| crystal | space group | functional | result |
|---|---|---|---|
| RbKCO3 | C2/c | r²SCAN | rubidium 4p occupation number per atom 6.0; centroid of the occupied Rb 4p PDOS (E_VBM = 0) -9.57 eV; potassium 3p occupation number per atom 6.0; centroid of the occupied K 3p PDOS (E_VBM = 0) -12.42 eV; carbon 2p occupation number per atom 1.4; centroid of the occupied C 2p PDOS (E_VBM = 0) -5.68 eV |
| magnesium antimonide (Mg3Sb2) | R-3c | r²SCAN+rVV10 | ⟨q_Bader⟩(Mg) 1.56 e; ⟨q_Bader⟩(Sb) -2.34 e |